hybrid DFT (HSE06) run on β′-MoO3 [P21/c], +2.25% shear strain between [010] and [001] finished: calculated bandgap = 2.9 eV; vs experiment: unstrained MoO3 (α): band gap 3.0 eV (approximate, reported values vary from 2.7 to 3.2 eV)
DFT (LDA) run on TiPt₂Se₄Te₂ [P3̄m1] finished: DOS near E_F (about ±0.2 eV) = 0.499 states/eV per atom, maximum local spin moment = 0.001 Bohr magnetons
DFT (r2SCAN) run on NaHSe [P2₁/m] (remark: doubtful) finished: harmonic mean of the directional hole effective masses = 0.707 m₀
optB88-vdW run on MnZnGa [P4/nmm] finished: DOS near E_F (about ±0.2 eV) = 0.654 states/eV per atom, DOS spin polarization near E_F = -38.53 %, maximum local spin moment = 2.596 Bohr magnetons